According to HSE06 hybrid DFT, an O vacancy with added N near the interface of amorphous Al2O3 on bixbyite In2O3(001) (0.0 Å into the bixbyite In2O3 from interface 1) (remark: one site in one model; a metastable level; includes a wider rearrangement of the stack; this method missed its lab check) has an ε(+2/+1) relative to the valence band maximum of bixbyite In2O3 of 1.84 eV and an ε(+1/0) relative to the valence band maximum of bixbyite In2O3 of 1.26 eV.